Computed values

| formula | space group | case | functional | result |
|---|---|---|---|---|
| AlGaK2Te4 | I-4, No. 82 | - | r²SCAN+rVV10 | computed band gap Eg 1.93 eV |
| C10H9NO6 | P-1 | - | r²SCAN+rVV10 | energy separation between the two highest valence bands 0.00 eV |
| Zn3Ni2Hf3 | P-62m, No. 189 | - | r2SCAN meta-GGA | shear modulus G 43.2 GPa; Young modulus 117 GPa; Poisson's ratio (μ) 0.35; density 10.9 g/cm^3; modulus of hydrostatic compression 134 GPa; universal anisotropy index A^U 1.5 |
| Al6Cu5Mn | Immm, No. 71 | - | r2SCAN meta-GGA | E_f -0.22 eV per atom |
| In6ScLa5 | Immm, No. 71 | - | r2SCAN meta-GGA | 5s-projected electron count per In site in the occupied bands 1.2; occupied In 5s band center relative to the Fermi level -5.45 eV; 5p-projected electron count per In site in the occupied bands 2.0; occupied In 5p band center relative to the Fermi level -1.68 eV |
| C7H3NO6U | P212121, No. 19 | - | r²SCAN+rVV10 | magnetic moment per atom 0.00 Bohr magnetons per atom |
| HoTmO2(OH)2 | Pm | - | r2SCAN meta-GGA | shortest O–H distance 0.96 Å; shortest Tm–O distance 2.22 Å; shortest Ho–O distance 2.24 Å |
| CrTlCsCl6 | P312, No. 149 | - | HSE06 hybrid DFT | maximum absolute site-projected moment within Cr spheres 2.73 μ_B; maximum absolute site-projected moment within Tl spheres 0.29 μ_B |
| Pt6RhTa2 | C2/m, No. 12 | - | r2SCAN meta-GGA | lightness (L*) 80; a* value 1; CIE b* 1; CIELAB chroma 2 |
| RhZr3S | Cmcm, No. 63 | - | r2SCAN meta-GGA | Zr 4d projected DOS at the Fermi level (states/eV per Zr atom) 0.47; Rh 4d projected DOS at the Fermi level (states/eV per Rh atom) 0.26; S 3p projected DOS at the Fermi level (states/eV per S atom) 0.043 |
| Ir2Sc4Si | R-3m, No. 166 | - | r2SCAN meta-GGA | average Bader volume per Sc atom 11.2 Å^3; average Bader volume per Ir atom 32.6 Å^3; average Bader volume per Si atom 21.4 Å^3 |
| Ni2Ti2Sc | P4/mbm, No. 127 | - | r2SCAN meta-GGA | 3d-projected electron count per Sc site in the occupied bands 1.9; occupied Sc 3d band center relative to the Fermi level -1.60 eV; 3d-projected electron count per Ti site in the occupied bands 3.0; occupied Ti 3d band center relative to the Fermi level -1.79 eV; 3d-projected electron count per Ni site in the occupied bands 8.8; occupied Ni 3d band center relative to the Fermi level -2.43 eV |
| PtPd4 | R-3m, No. 166 | - | r2SCAN meta-GGA | magnitude of the Pd spin magnetic moment with spin-orbit coupling 0.41 μ_B; magnitude of the Pt spin magnetic moment with spin-orbit coupling 0.34 μ_B; total spin magnetization with SOC 1.91 μB per formula unit |
| Al6Ga2Ca | P4/mmm, No. 123 | - | r2SCAN meta-GGA | average partial charge on calcium by Bader partitioning 1.36 e; average partial charge on gallium by Bader partitioning -1.70 e; average partial charge on aluminum by Bader partitioning 0.34 e |
| V2CuCaO7 | P2/c, No. 13 | - | r²SCAN+U | E_f -2.35 eV per atom |
| Np2YO6 | P-1, No. 2 | neptunium-237 Mössbauer spectra | r2SCAN meta-GGA | mean isomer shift δ with respect to NpAl2 -18 mm/s |
| YLiAsH | P4/nmm, No. 129 | - | r2SCAN meta-GGA | E_f -1.11 eV per atom |
| Au3Co4YO12 | Im-3, No. 204 | - | r²SCAN+U | E_f -1.20 eV per atom |
| Sc5FrTe8 | C2/m, No. 12 | - | r²SCAN+rVV10 | computed direct band gap 0.78 eV; computed band-gap energy (incl. SOC) 0.34 eV; computed lowest direct bandgap including spin-orbit interaction 0.53 eV |
| Heusler SnHfPd2 | Fm-3m, No. 225 | - | r2SCAN meta-GGA | average Bader volume per Pd atom 19.1 Å^3; average Bader volume per Hf atom 13.5 Å^3; average Bader volume per Sn atom 18.9 Å^3 |
| ScTl9Te6 | I4/m, No. 87 | - | r²SCAN+rVV10 | E_f -0.52 eV per atom |
| Cu2RuZr3 | P-3m1, No. 164 | - | r2SCAN meta-GGA | shortest Zr–Cu distance 2.79 Å; shortest Zr–Ru distance 2.81 Å |
| Ni9SrP5 | P63/mmc, No. 194 | - | r2SCAN meta-GGA | shear modulus G 71.4 GPa; Young modulus 188 GPa; Poisson's ratio (μ) 0.32; density 6.63 g/cm^3; modulus of hydrostatic compression 172 GPa; universal anisotropy index A^U 0.16 |
| Zn2Ni3Mn | P4/mmm, No. 123 | - | r2SCAN meta-GGA | volume-specific absorption cross-section σ_abs/V of a small sphere in H₂O (400–700 nm) 21 μm²/μm³; volume-specific absorption cross-section σ_abs/V of a small sphere in H₂O (700–1350 nm) 6.4 μm²/μm³ |